Crystal, Space group, System, Theory, Remark, Result
MgLa2Cu3Zn4, P-4m2, "neutral vacancy on the copper sublattice (VCu) (8-fold site), 30-atom cell, μi = μi(pure element)", OFR2, doubtful: it includes the strain energy of another functional's geometry, defect formation energy 0.78 eV
LaSc2Al2, P4/mbm, -, SevenNet-l3i5 (machine-learned potential), without LO-TO splitting, top optical phonon 302 cm⁻¹
MnFeAl2, I-4m2, "gallium-for-aluminum substitution (GaAl) (site 2 of 2), site fraction 1/18", PBEsol, -, density of states within about 0.4 eV of the Fermi level 0.752 states/eV per atom; spin polarisation near the Fermi level -35.08 %; net spin moment of the cell 40.81 μB; largest spin moment on one atom 2.515 μB
WSi2C3, P3m1, "phosphorus-for-carbon substitution (PC) (next to 4 Si), site fraction 1/12", PBEsol, -, substitution energy 0.93 eV